formula; symmetry; case; method; remark; result
ordered GaP₀.₇₅Sb₀.₂₅; I-42m; -; r2SCAN; -; cell volume per atom 22.1 Å^3/atom
RbCoSe₂; I-4m2; -; OFR2; -; density of states N(E) averaged over approximately E_F ± 0.2 eV 0.900 states/eV per atom
Ba₂AlBiO₆; Fm-3m; -; PBEsol; doubtful: two programs disagree under PBEsol; wavenumber of the lowest-lying optical phonon at the Brillouin zone centre (negative if imaginary) 84.14 cm^-1
ordered MgS₀.₂₅Se₀.₅Te₀.₂₅; P-4m2; -; PET-OMat-S (machine-learned potential); -; "stiffness matrix element C44 20.47 GPa; ν_VRH 0.339; longitudinal sound velocity v_l (polycrystalline) 4.547 km s⁻¹; S-wave velocity of the polycrystalline material 2.245 km s⁻¹; Debye temperature (elastic) 248.2 K"
NiPdZn₂As₂; P-4m2; -; PBEsol+DMFT; -; "long-time d-shell moment in the paramagnet (maximum over sites) 0.049 μ_B; largest instantaneous d-shell magnetic moment 0.950 μ_B; QP mass enhancement 1.103"
CrNi₂; P6₃/mmc; -; RPA@r2SCAN; doubtful: it includes the strain energy of another functional's geometry; ΔE_f 0.12 eV/atom
ordered Sc₀.₅Ga₀.₂₅Al₀.₂₅N; P3m1; -; r2SCAN; -; calculated VBM–CBM gap 3.18 eV
AlB2-type yttrium disilicide; -; uniaxial [0001] strain of +0.8%; PET-MAD-S 1.6 (machine-learned potential); -; "ΔE vs. the undeformed cell 0.515 meV/atom; uniaxial tensile stress (negative in compression) 1.047 GPa"